Computed values

When the Va_N–Mn_Ga complex in wurtzite gallium nitride in P63mc (charge +1, spin 2, about Cs symmetry, nucleus: Ga with 4 N at 1.94 to 1.96 Å, 3.13 Å from the atom with the most spin, mean of 2 alike) is calculated with PBEsol on HSE06 geometries, the ⁶⁹Ga quadrupole coupling constant is 7.33 MHz and the spin density integrated over the atom's Voronoi cell is 0.014 electrons.